{"formula": "Zn2SnO4 (P4122) with Ti on 6.25% of the Zn sites (1.5×10²¹ cm⁻³)", "case": "periodic array of neutral dopants, site beside 6 O, at the undoped r2SCAN lattice, site symmetry 2, no spin-orbit coupling", "xc": "r2SCAN", "remark": "the same calculation in HSE06 missed its lab check", "calculated doping-induced band gap change between the host-like band edges [eV]": 0.086}
{"formula": "Br-substituted SnO2 (P42/mnm, 1.04% of the O sublattice, dopant concentration 5.7×10²⁰ cm⁻³)", "case": "neutral dopant superlattice, r2SCAN cell parameters of the undoped host, mm2 (C_2v) symmetry at the dopant, SOC excluded", "xc": "LAK on r²SCAN geometries", "remark": "the same calculation in HSE06 missed its lab check; another form is close in energy, and other methods may prefer it", "calculated doping-induced band gap change between the host-like band edges [eV]": -0.007}
{"formula": "ZnO (P63mc) with P on 2.78% of the Zn sites (1.2×10²¹ cm⁻³)", "case": "periodic array of neutral dopants, at the undoped r2SCAN lattice, site symmetry m, no spin-orbit coupling", "xc": "LAK on r²SCAN geometries", "remark": "the same calculation in HSE06 missed its lab check; another form is close in energy, and other methods may prefer it", "calculated doping-induced band gap change between the host-like band edges [eV]": 0.247}
{"formula": "AlSb (F-43m) with Si on 3.12% of the Sb sites (5.4×10²⁰ cm⁻³)", "case": "periodic array of neutral dopants, at the undoped r2SCAN+rVV10 lattice, no spin-orbit coupling", "xc": "LAK on r²SCAN geometries", "remark": "the same calculation in HSE06 missed its lab check", "calculated doping-induced band gap change between the host-like band edges [eV]": -0.024}
{"formula": "α-Ga2O3 (R-3c) with H on 2.08% of the O sites (1.3×10²¹ cm⁻³)", "case": "periodic array of neutral dopants, at the undoped r2SCAN lattice, no spin-orbit coupling", "xc": "LAK on r²SCAN geometries", "remark": "the same calculation in HSE06 missed its lab check", "calculated doping-induced band gap change between the host-like band edges [eV]": 0.177}
{"formula": "Mo_Mg-doped MgZnO2 (Pmc2_1, 3.12% of Mg sites, 6.6×10^20 cm^-3)", "case": "ordered alloy, periodic array of neutral dopants, at the undoped r2SCAN lattice, site symmetry 1, no spin-orbit coupling", "xc": "LAK on r²SCAN geometries", "remark": "the same calculation in HSE06 missed its lab check; another form is close in energy, and other methods may prefer it", "calculated doping-induced band gap change between the host-like band edges [eV]": 0.012}
{"formula": "InP (F-43m) at a substitutional As doping level of 6.1×10²⁰ cm⁻³ (P-site dopant fraction x = 3.12%)", "case": "periodic dopant array, charge state q = 0, cell fixed to the undoped r2SCAN+rVV10 lattice, no SOC", "xc": "HSE06 on r²SCAN geometries", "remark": "this method missed its lab check", "calculated doping-induced band gap change between the host-like band edges [eV]": -0.017}
{"formula": "cubic SrTiO3 (Pm-3m) with Zr at 3.7% of the Ti positions and a dopant density of 6.2 × 10²⁰ /cm³", "case": "periodically repeated neutral dopants, lattice constants fixed at the undoped r2SCAN values, no SOC", "xc": "TASK on r²SCAN geometries", "remark": "the same calculation in HSE06 missed its lab check; forms that distort the whole host were lower", "calculated doping-induced band gap change between the host-like band edges [eV]": 0.037}
{"formula": "vanadium-doped germanium (Fd-3m) with a substitutional dopant concentration of 6.8×10²⁰ cm⁻³ (1.56 at.%)", "case": "non-SOC calculation, ordered array of neutral impurities, host at its undoped r2SCAN lattice constants, conduction band edge defined at L", "xc": "TASK on r²SCAN geometries", "remark": "the same calculation in HSE06 missed its lab check; the band edge that is followed isn't the host's outermost in this method", "calculated doping-induced band gap change between the host-like band edges [eV]": 0.184}
{"formula": "2H-MoS2 (P63/mmc) with W on 4.17% of the Mo sites (7.7×10²⁰ cm⁻³)", "case": "bulk layered crystal, periodic array of neutral dopants, at the undoped r2SCAN+rVV10 lattice, no spin-orbit coupling", "xc": "TASK on r²SCAN+rVV10 geometries", "remark": "the same calculation in HSE06 missed its lab check; other states lie between the host-like edges; the band edge that is followed isn't the host's outermost in this method", "calculated doping-induced band gap change between the host-like band edges [eV]": 0.009}
{"formula": "ZnS in the cubic F-43m structure with 6.25% of the S atoms replaced by Cl (1.6×10²¹ cm⁻³)", "case": "periodically repeated neutral dopants, lattice constants fixed at the undoped r2SCAN values, no SOC", "xc": "LAK on r²SCAN geometries", "remark": "the same calculation in HSE06 missed its lab check", "calculated doping-induced band gap change between the host-like band edges [eV]": -0.041}
{"formula": "substitutionally Mo-doped Zn2SnO4 (P4122) (6.25% of Zn sites, 1.5×10²¹ cm⁻³)", "case": "ordered neutral dopants, site CN = 6 (O neighbors), undoped-host lattice (r2SCAN), w/o SOC", "xc": "LAK on r²SCAN geometries", "remark": "the same calculation in HSE06 missed its lab check", "calculated doping-induced band gap change between the host-like band edges [eV]": 0.094}
{"formula": "InAlP2 (P-4m2) with Be on 3.12% of the Al sites (3.4×10²⁰ cm⁻³)", "case": "ordered alloy, periodic array of neutral dopants, at the undoped r2SCAN lattice, no spin-orbit coupling", "xc": "r2SCAN", "remark": "the same calculation in HSE06 missed its lab check", "calculated doping-induced band gap change between the host-like band edges [eV]": -0.014}